Computed values

Within r2SCAN+rVV10, the reaction SiCl4(g) → SiCl3* + Cl* (dissociative adsorption; SiCl3 goes to the Ge atom and Cl to the Sn atom) at neighbouring atoms of two dimers in one row (bare Ge and bare Sn) on otherwise H-covered Ge(001)-2×1 (2.56 nm² cell) is found to have a TS distance between the Si and Ge atoms that become bonded of 2.93 Å, a TS distance between the Cl and Sn atoms that become bonded of 3.57 Å, a TS bond length of the Si–Cl bond that is cleaved of 2.07 Å and a lower bound on the size of the imaginary frequency along the reaction coordinate at the TS of 71 cm⁻¹.
A nearest-neighbor V(Ga)–Sn(Ga) pair in alpha-gallium nitride (charge +1, spin 3/2, about Cs symmetry, nucleus: Ga with 4 N at 1.93 to 1.95 Å, 3.91 Å from the atom with the most spin) was studied in DD-PBE0 on HSE06 geometries (remark: the ground state is unsure; the isotropic part lacks core polarization), where its gallium-69 contact hyperfine constant equals -30.5 MHz and its axial hyperfine coupling constant b of ⁶⁹Ga (with A∥ = a + 2b) equals 1.04 MHz.
Within DFT (r2SCAN), an O atom (bonded to 4 In at 2.13 to 2.27 Å) in indium zinc oxide (amorphous, 1 In per 2 Zn) (defect-free, quenched sample 3) (remark: such values missed their lab check; a learned potential made the glass) is found to have a ¹⁷O C_Q of 1.80 MHz and a η (EFG) of 0.21.
Within optB88-vdW//rev-vdW-DF2, Al(hfac)Cl2 adsorbed on Al/Cu-terminated η2-CuAl(001) (axes b < c < a) (hfac: hexafluoroacetylacetonate) (remark: the same calculation in rev-vdW-DF2 missed its lab check) is found to have an adsorption energy ΔE_ads (exothermic negative) of -3.42 eV and an E_f vs. Al(s), HCl(g), H₂O(g), CH₄(g), HF(g) and H₂(g) of 1.82 eV.
interstitial O near the a-ZrO₂/a-Al₂O₃ interface (1.2 Å into the amorphous Al2O3 from interface 2, bonded to 1 Al + 1 O + 1 Zr at charge 0, bonded to 2 Al + 1 Zr at charge -2) was studied in hybrid DFT (HSE06) (remark: one site in one model; the defect moves or rebonds away from this site; not converged with the cell's size; its depth differs with its charge; this method missed its lab check; includes rebonding), where its total mass-weighted displacement, 0/-2 equals 16.7 amu^½ Å.
Ni on Al's site in Al2SbAs [P-4m2] (an ordered alloy) was studied in hybrid DFT (HSE06) (remark: this method missed its lab check), where its highest stable charge state equals 0.00 e and its lowest stable charge state q equals -1 e.
Vacancy-mediated Sb diffusion in pentatitanium trisilicide [P6₃/mcm, no. 193] (starting from Sb on Ti's site and a vacancy of Ti, whose lowest pair has Sb moved to Si's site) was studied in DFT (r2SCAN) (remark: not checked against measurements; an upper bound; activation energies built on it missed their lab check), where its Em along [001] equals 2.39 eV, its upper bound on the barrier to 3D long-range migration, Em equals 3.20 eV and its highest saddle-point energy for solute jumps, relative to the most stable solute–vacancy pair equals 0.64 eV.
A surface Si atom (bonded to 3 N, and to C of the adsorbate; 0.4 Å above the adsorbate-free surface's top heavy atom) beside intact adsorbed GaMe3 on pristine (10-10) facet of β-phase Si₃N₄ (coverage 0.76 per nm²) was studied in HSE06 ΔSCF on r2SCAN+rVV10 geometries (remark: its lab check passed, but had no case like this; partly dissociated, with a bond stretched by over 18%; at best metastable, as a reacted form is lower), where its Si 2p3/2 BE (vs. E_vac of the adsorbate-free surface, one-point calibration to experiment) equals 107.60 eV and its Si 2p3/2 binding energy shift relative to the substrate peak equals 0.16 eV.
Within transition-state theory on PBEsol with r2SCAN+rVV10's prefactor, a single In atom adsorbed on Al(100) (remark: the same calculation in r2SCAN+rVV10 missed its lab check on barriers) is found to have a site-to-site jump frequency per path along the easiest direction at 25 °C of 1.3e+07 s⁻¹, a site-to-site jump frequency per path along the easiest direction at 100 °C of 1.4e+08 s⁻¹, a site-to-site jump frequency per path along the easiest direction at 250 °C of 2.2e+09 s⁻¹ and a site-to-site jump frequency per path along the easiest direction at 400 °C of 9.7e+09 s⁻¹.
Within RPBE on r2SCAN geometries, a Rh(Al) center in purple plague [Fm-3m, no. 225] (remark: not checked against measurements) is found to have a solution energy of Rh relative to bulk Rh and bulk Al of 0.88 eV.
The reaction Fe(py)* + 2 Cl* → Fe vacancy + FeCl2(py)(g) (py = pyridine) at a top Fe atom (originally bonded to 5 Cl) on FeCl₂(10-14) facet (1.50 nm² cell) was studied in r2SCAN+rVV10 (remark: not checked against measurements; includes a rearrangement of the surface; the vacancy's form may be peculiar to r2SCAN+rVV10), where its energy to desorb the etch product equals 2.17 eV.
A B(N) center in ScAl₇N₈ [Cm, no. 8] (an ordered alloy, on the 2a site with 4 Al neighbours at a mean 1.94 Å) was studied in G0W0 from r2SCAN + r2SCAN relaxation energies (remark: an unsure finite-size correction; the host's gap may be too narrow; not converged with the cell's size; not checked against measurements), where its (5+/6+) thermodynamic transition level above the valence band edge equals 1.01 eV and its (4+/5+) thermodynamic transition level above the valence band edge equals 1.24 eV.